First-principles data

Y3WAl3Ge2 (P-62m, #189) / r2SCAN / maximum spin moment within an atomic sphere: 0.96 μB
C6H14N2 (P21/c, #14) / r2SCAN+rVV10 / electron density-of-states effective mass: 2.1 m₀ / CB effective density of states at room temperature: 7.7e+19 cm⁻³ / CB1–CB2 separation: 0.00 eV / valence-band hole effective mass: 2.6 m₀ / hole density-of-states effective mass: 6.6 m₀ / N_v at room temperature: 4.2e+20 cm⁻³
Na2ThF6 (P321, #150) / r2SCAN / Th 6d orbital occupancy per atom: 1.1 / normalized first moment of the occupied Th 6d projected density of states about the VBM: -2.32 eV / Th 5f orbital occupancy per atom: 0.5 / normalized first moment of the occupied Th 5f projected density of states about the VBM: -1.48 eV / F 2p orbital occupancy per atom: 5.6 / normalized first moment of the occupied F 2p projected density of states about the VBM: -1.20 eV
TeO3 (tellurium trioxide) (Pnma, #62) / r2SCAN shifted to the HSE06 gap / n(0): 2.06 / high-frequency dielectric constant: 4.22 / refractive index at 589 nm: 2.13 / Δn (long-wavelength limit): 0.016 / birefringence at 589 nm: 0.025 / ν_d: 18
MgHfRhIn (P4mm, #99) / r2SCAN / abs. cross section per particle volume (small sphere in water, 400–700 nm): 12 μm²/μm³ / abs. cross section per particle volume (small sphere in water, 700–1350 nm): 4.0 μm²/μm³
Ce3PuO4Cl4 (P4mm, #99) / r2SCAN+U / magnetisation μ_0M: 0.41 T
ScIrAl5 (P4/mmm) / r2SCAN / scandium electric field gradient (V_zz): -0.60 ×10²¹ V/m² / (V_xx − V_yy)/V_zz at the Sc site: 0.00 / abs(C_Q) for Sc: 3.19 MHz / position of the highest-frequency peak in the scandium NQR spectrum: 0.683 MHz
(C2H6OS)(CH2Cl2) (P-1, #2) / r2SCAN+rVV10 / average Bader volume of C: 10.1 Å3 / average Bader volume of H: 5.9 Å3 / average Bader volume of O: 16.6 Å3 / average Bader volume of S: 15.5 Å3 / average Bader volume of Cl: 30.7 Å3
LiTl2MnCl5 (Cmc21, #36) / HSE06 / calculated band gap E_g: 3.69 eV
C12H14N4O2 (P21/c) / r2SCAN+rVV10 / splitting of the top two valence bands: 0.00 eV
Y2CoIrGa4 (Amm2) / r2SCAN / E_form: -0.66 eV/atom
RbLiBaF4 (Cmcm, #63) / r2SCAN / shortest Li–F bond length: 1.96 Å / shortest Ba–F bond length: 2.65 Å / shortest Rb–F bond length: 2.78 Å
KCa(CO3)F (potassium calcium carbonate fluoride) (P-6m2, #187) / r2SCAN shifted to the HSE06 gap / lowest photon energy with direct absorption coefficient α_dir ≥ 1 μm⁻¹: 7.77 eV / calculated onset energy in excess of the band gap E_g: 1.60 eV / lowest photon energy with direct absorption coefficient α_dir ≥ 10 μm⁻¹: 8.73 eV / optical absorption coefficient for vertical transitions at a wavelength of 589 nm: 0.00 per μm / maximum theoretical PV efficiency for a 0.5-micrometer-thick absorber (direct absorption only): 0.0 %
MnRhIr3 (Cm) / r2SCAN / volume scaling exponent of the magnetic moment: 1.07 / hydrostatic bulk modulus: 278 GPa
C12H7BrN2O2S (P-1, #2) / r2SCAN+rVV10 shifted to the HSE06 gap / n(0): 1.86 / high-frequency dielectric constant: 3.47 / refractive index at 589 nm: 1.92 / Δn (long-wavelength limit): 0.275 / birefringence at 589 nm: 0.302 / ν_d: 19
C15H17NO2S (P-1, #2) / r2SCAN+rVV10 shifted to the HSE06 gap / refractive index at 589 nm in a direction 25° from the b axis: 1.62 / n(589 nm) at 43° from the a axis: 1.84 / refractive index n for 589 nm light polarised at 40° to the c axis: 1.89
Rb5Np2F12 (C2/m) / r2SCAN / shortest Np–F bond length: 2.28 Å / shortest Rb–F bond length: 2.71 Å
CsRb2CrO4 (I-42m, #121) / r2SCAN+U / O 2p orbital occupancy per atom: 5.0 / normalized first moment of the occupied O 2p projected density of states about the VBM: -3.76 eV
YAuSb2 (P4/nmm, #129) / r2SCAN / yttrium electric field gradient (V_zz): 0.32 ×10²¹ V/m² / (V_xx − V_yy)/V_zz at the Y site: 0.00
K2NiF4-type Ba2ZrS4 / r2SCAN+rVV10 / bulk modulus: 62 GPa
Ba5Tm8Zn4O21 (I4/m, #87) / r2SCAN / E_form: -3.23 eV/atom
TaPCl10 (P-1) / r2SCAN+rVV10 / calculated band gap E_g: 2.97 eV
Sr2GaPaO6 (P21/c, #14) / HSE06 / calculated band gap E_g: 5.20 eV
Sc4SnN3 (P63/mmc, #194) / r2SCAN / lightness (L*): 67 / a*: 1 / b* (CIELAB color): 3 / chroma in the CIE L*a*b* colour space: 3
LaNi2Ge2 (P4/nmm, #129) / r2SCAN / plasma energy ħω_p: 4.35 eV / v_F,rms: 4.32 ×10⁵ m/s / ρ·λ: 11.8 ×10⁻¹⁶ Ω m² / lowest plasma frequency ω_p: 3.23 eV / highest plasma frequency ω_p in any direction: 4.82 eV / resistivity–mean free path product along the best axis: 9.61 ×10⁻¹⁶ Ω m²
SrLa2Cu2 (P4/mbm, #127) / r2SCAN / E_form: -0.01 eV/atom
CaPd8Pt4 (I4/mmm) / r2SCAN / DOS at E_F: 1.11 per eV per atom
β-silver selenide / r2SCAN / R at λ = 450 nm: 43 % / R at λ = 550 nm: 41 % / R at λ = 633 nm: 38 % / R at λ = 650 nm: 37 %
CaAu4Ga4 (P42/nmc, #137) / r2SCAN / DOS at E_F: 0.35 per eV per atom
Si(SeO3)2 (P21/c, #14) / r2SCAN shifted to the HSE06 gap / lowest photon energy with direct absorption coefficient α_dir ≥ 1 μm⁻¹: 6.27 eV / calculated onset energy in excess of the band gap E_g: 0.04 eV / lowest photon energy with direct absorption coefficient α_dir ≥ 10 μm⁻¹: 6.39 eV / optical absorption coefficient for vertical transitions at a wavelength of 589 nm: 0.00 per μm / maximum theoretical PV efficiency for a 0.5-micrometer-thick absorber (direct absorption only): 0.0 %
Y2Ru2Ge2C (C2/m, #12) / r2SCAN / maximum ρλ over the transport axes: 27.8 ×10⁻¹⁶ Ω m²
γ-molybdenum monocarbide / r2SCAN (remark: metallic, and in good metals electrons carry most of the heat) / electronic heat conductivity λ_e at room temperature by the Wiedemann–Franz–Lorenz law: 87 W/(m·K) / ratio of bulk to shear moduli (K/G): 1.43 / v_l: 9.01 km/s / transverse elastic wave velocity v_t: 5.41 km/s / mean sound speed: 5.99 km/s / Debye temp.: 818 K / theoretical minimum κ_L: 2.3 W/(m·K); vs observed: MoC (phase not stated): Debye temperature 620 K